Hf2MnRh (space group Fm-3m), (110) surface, 11.2 Å film by GGA-PBEsol => total magnetic moment per atom 0.23 μ_B/atom